compound  space group  system  method  remark  result
CsHgFCl2  P21/m  (010) surface, 11.2 Å film  sX-LDA  -  computed minimum direct band gap 3.839 eV
Cs2NaFeH6  No. 164  -  DFT-HSE06  doubtful: it includes the strain energy of another functional's geometry  ΔHf -0.08 eV atom⁻¹
ordered LaIr2As0.5P1.5  No. 115  -  DFT-r2SCAN  -  cell parameter a 4.221 Å; c-axis length 9.759 Å
NbPd3Zn2  No. 123  (110) facet, 6.0 Å thin film  DFT-r2SCAN  -  E_vac − EF 4.46 eV
Nb5Mo4Fe  No. 123  (110) facet, 9.0 Å thin film  DFT-HSE06  -  total magnetic moment per atom 0.21 μB per atom
Nb2CSe2  No. 164  -  r2SCAN+rVV10  -  electronic DOS in a window of about ±0.4 eV centered on the Fermi energy 0.246 states/eV per atom
AgSn5  No. 69  neutral vacant tin site (Va_{Sn}) (site 2 of 3), 24-atom host supercell  HISS  -  electronic DOS in a window of about ±0.4 eV centered on the Fermi energy 0.374 states/eV per atom
In4N2PSb  No. 38  antimony-site tin (Sn_{Sb}), 1/4 substitution  DFT-r2SCAN  -  ΔE_sub 0.01 eV
Pt2AgGa2  No. 127  neutral vacant platinum site (Va_{Pt}), 30-atom host supercell  rev-vdW-DF2  -  electronic DOS in a window of about ±0.4 eV centered on the Fermi energy 0.257 states/eV per atom
HfTaS3Se  No. 6  -  HSE06+D3(BJ)  -  electronic DOS in a window of about ±0.2 eV centered on the Fermi energy 0.287 states/eV per atom
NbRu2Fe  P4/mmm  neutral Nb vacancy, 32-atom cell  DFT-r2SCAN  -  electronic DOS in a window of about ±0.4 eV centered on the Fermi energy 0.472 states/eV per atom; spin polarization around the Fermi energy 10.64 %; M_tot per cell 35.92 Bohr magnetons; maximum local spin moment 3.459 Bohr magnetons
Na2TlFeO4  No. 10  -  DFT-r2SCAN  -  maximum local spin moment 4.052 Bohr magnetons